Calculated properties

B2 IrAl, -1% uniaxial strain along [111]
functional: PBE
remark: doubtful
density of states within about 0.2 eV of the Fermi level: 0.243 states/eV per atom